Simulation summary

We ran HSEsol on a rhodium-for-gallium substitution (RhGa) (site 1 of 2) in β-gallium sesquiselenide (Cc) (x_Rh = 8.33%) (remark: doubtful) and found that its computed maximum gap around the Fermi energy is 0.843 eV. Measurements on undoped Ga2Se3 (β, Cc) find a band gap of 2.04 eV (77 K, indirect, electroabsorption).

When the (110) facet of tetragonal ScSbSe (P4/nmm) (5.4 Å slab) is calculated with PBEsol (remark: doubtful), the density of states within about 0.2 eV of the Fermi energy is 0.550 states/eV per atom.